Simulation summary

- BCPdY, thin film exposing the (100) face, about 9 Å thick (on the ordered crystal's own axes), with Cu for the outermost Pd: AM05 electronic density of states near the Fermi level (within about 0.2 eV) 0.291 states/eV per atom
- CoCuGe2Hf2 (P3m1): AM05 electronic density of states near the Fermi level (within about 0.2 eV) 0.246 states/eV per atom
- Pb6STe5 (P-3m1), (10-10) surface, 3.9 Å film: GGA-PBEsol theoretical minimum vertical band gap 0.304 eV
- ZrIrCoZn (F-43m), (110) surface, 4.3 Å film: r²SCAN surface energy γ 1.9 J m-2
- AlCuTe2 (I-42d), Cu-site Mn (Mn_Cu), 1 in 8: r²SCAN lattice parameter a 6.077 Å, lattice constant c 12.02 Å, mean dopant-site bond length (CN = 4) 2.668 Å, change in cell volume per atom 1.257 %
- Pb2SSn2Te3 (P4/mmm): GGA-PBEsol G_H 27.88 GPa, Hill Young's modulus E_H 70.20 GPa, C11 132.6 GPa, C12 6.18 GPa, C13 6.38 GPa, C33 134.3 GPa
- CdSe2Te2Zn3 (R3m), (11-20)-oriented surface, 10.5 Å film: GGA-PBEsol conduction band minimum below the vacuum level 3.9 eV
- Al2Ru (I4/mmm), Al-site Nb (Nb_Al), 1 in 18: optPBE-vdW (remark: doubtful: the moment doesn't fit the electron count, so bands are partly filled on this k-mesh) theoretical energy gap between occupied and unoccupied states 0.000 eV